Calculated properties

- Zn-doped rock-salt CaO (4 Zn replacing Ca in 16 formula units), one special quasirandom structure, stress-free: PBEsol (remark: not checked against measurements) energy relative to 0.75 rock-salt CaO + 0.25 wurtzite ZnO 136.1 meV per formula unit